DFT results

[ωB97M-V//ωB97X-D3(BJ)] H-loss channel forming Mo(CO)3⁻ in DEA to gaseous MoH(CO)3 (remark: not checked against measurements; unsure, as CCSD(T) disagrees): thermodynamic threshold (T = 0 K) = 0.78 eV
[CCSD(T)//ωB97X-D3(BJ)] gas-phase dissociative ionization e⁻ + Si(allyl)H3 → Si(allyl)H2⁺ + H + 2 e⁻ (remark: not checked against measurements): thermodynamic threshold (T = 0 K) = 10.45 eV
[ωB97M-V//ωB97X-D3(BJ)] gas-phase dissociative electron attachment e⁻ + Mg(OH)(OEt) → Mg(OH) + OEt⁻ (remark: not checked against measurements): thermodynamic threshold (T = 0 K) = 2.49 eV
[B2GP-PLYP-D3(BJ)//ωB97X-D3(BJ)] gas-phase dissociative ionization e⁻ + Me-amd → CH3NC(CH3)N + CH3⁺ + 2 e⁻, parent molecule: the neutral radical of the N,N'-dimethylacetamidinato ligand (remark: not checked against measurements): thermodynamic threshold (T = 0 K) = 12.85 eV
[r²SCAN-D4//ωB97X-D3(BJ)] I-atom loss on electron ionization of gaseous CBrI2 (products: CBrI⁺ + I + 2 e⁻) (remark: not checked against measurements): thermodynamic threshold (T = 0 K) = 10.16 eV
[r²SCAN-D4//ωB97X-D3(BJ)] gas-phase dissociative electron attachment e⁻ + Mo(NMe2)2 → Mo(NMe2)⁻ + NMe2 (remark: not checked against measurements): thermodynamic threshold (T = 0 K) = 2.63 eV
[r²SCAN-D4//ωB97X-D3(BJ)] CHF2O⁺ (isomerized) + CH3 + 2e⁻ channel in electron-impact ionization of gas-phase CHF2OCH3, parent molecule: difluoromethyl methyl ether: thermodynamic threshold (T = 0 K) = 10.97 eV
[ωB97M-V//ωB97X-D3(BJ)] electron-impact fragmentation of SbO2F gas into the cation SbO2⁺ and the atomic anion F⁻ (remark: not checked against measurements; unsure, as CCSD(T) disagrees; a ground state's spin is unsure): thermodynamic threshold (T = 0 K) = 10.26 eV